First-principles data

formula, symmetry, system, method, remark, result
rhombohedral Na3HgF6, R3, -, "r2SCAN, with independent particles", -, 248 nm k value of the film 0.04; real part of the film's complex refractive index at 248 nm 1.46
tetragonal Y2Hf2O5S2, I4/mmm, -, DD-RSH-CAM with spin-orbit coupling, -, calculated energy band gap 4.2 eV
monoclinic DyICl2, C2/m, -, HSE, 4f levels left out, calculated smallest direct gap 4.63 eV; calculated band gap in the presence of spin-orbit coupling 4.21 eV
cubic Sc2Ni, Fd-3m, -, "r2SCAN+rVV10, from the optical spectrum", -, Drude plasma energy ħω_p 1.30 eV
AuSbTe, C2/c, (110) surface, r2SCAN+rVV10, -, ionization energy 4.9 eV
Hg4CdTeSe4, I-4m2, (100) surface, r²SCAN, -, surface energy σ 0.2 J/m²
ZnGaAlS4, I-4, -, Boltzmann equation in r2SCAN+rVV10, -, "anisotropy factor κ_lat(max)/κ_lat(min) at T = 300 K from the BTE with the r2SCAN meta-GGA 1.26; 300 K lattice thermal conductivity (LTC) in the lowest-κ direction from r2SCAN Boltzmann transport calculations 11.94 W m-1 K-1; mode-averaged phonon linewidth normalized by frequency at 300 K in r2SCAN with van der Waals corrections 0.8 %; κ_l,avg (300 K, phonon BTE, r2SCAN) 12.98 W m-1 K-1"
trigonal Ba2CaO3, P-3m1, -, G0W0 with the Bethe-Salpeter equation (from r2SCAN), -, lowest direct excitonic transition energy from G₀W₀ and the Bethe–Salpeter equation 3.92 eV; calculated exciton binding energy included in the optical gap 0.49 eV
kesterite Cu2BeSnSe4, -, "temperature: 300, grain: 20, mass of: Be, mass: 65.0", "Boltzmann equation in r2SCAN+rVV10, with Be's mass set to 65", -, "average lattice thermal conductivity at 300 K (BTE, r2SCAN) with the atomic mass of one element changed 6.27 W m-1 K-1; r2SCAN Boltzmann-transport lattice thermal conductivity κ_l along the best-conducting direction at 300 K after mass substitution on one element 6.30 W m-1 K-1; lattice thermal conductivity along the least conductive direction at 300 K (BTE, r2SCAN, one element's atomic mass modified) 6.21 W m-1 K-1; ratio of maximum to minimum directional lattice thermal conductivity at 300 K from the Boltzmann transport equation with r2SCAN and an altered atomic mass for one element 1.01; mean phonon thermal conductivity of the isotopically pure crystal at 300 K from the Boltzmann transport equation in r2SCAN, with the mass of one element altered 6.33 W m-1 K-1; r²SCAN BTE mode-averaged phonon linewidth normalized by frequency at 300 K with mass substitution on one element 2.02 %"
rhombohedral Hf2ZrC2, R-3m, -, "Meep, on r2SCAN", -, wire-grid polarisation extinction ratio for 248 nm light 34.7 dB; TM transmittance of the wire-grid polarizer at 248 nm 44 %
rhombohedral Pt3S4, R-3m, -, "the Boltzmann equation for a metal (r2SCAN, scaled by Ziman's formula, with PBEsol's spin-orbit correction)", -, "electrical resistivity due to phonon scattering at 77 K in the Ziman approximation, using r2SCAN with any correction for spin-orbit interaction 6.99 μΩ cm"
triclinic CuNbO3F, P-1, temperature: 300, Boltzmann equation in the hybrid HSE06, -, mode-averaged phonon linewidth normalized by frequency at 300 K with the HSE06 hybrid functional 2.1 %; off-diagonal share of the phonon thermal conductivity at 300 K calculated with HSE06 7.21 %
BaCa3Ti4O12, I4mm, -, r2SCANh, -, calculated energy band gap 3.5 eV
cubic Cd3BeTe4, P-43m, -, "a model fitted to full electron-phonon transport (PBEsol, on bands fitted to HSE06's, with spin-orbit coupling)", -, "highest direction-averaged hole power factor (PF), modeled by a fit to full matrix elements 13 μW/(cm K²)"
hexagonal Y2NiP2(10-12), P63/mmc, without spin polarization, r²SCAN, -, work function 3.0 eV
orthorhombic BaCr2O6, Cmcm, -, r2SCANh, the magnetic order is undecided, magnetic moment 0.2 Bohr magnetons per atom